Calculated properties

crystal & system & theory & result \\
\hline
symmetric Σ5 [001] tilt grain boundary on the (310) plane of CsCl-type RuAl containing P in place of Al & areal solute density 3.55 atoms/nm² & r2SCAN & minimum P-Ru distance 2.25 Å; minimum P-Al distance 2.81 Å; expansion normal to the boundary relative to the clean boundary -0.09 Å \\
P-decorated (10-11)[1-210] symmetric tilt grain boundary in hcp Ru & substituted for Ru, areal solute concentration 1.52 atoms/nm² & r2SCAN & minimum P-Ru distance 2.45 Å; net atomic charge of the P solute from Bader analysis -0.37 e; expansion normal to the boundary relative to the clean boundary -0.04 Å \\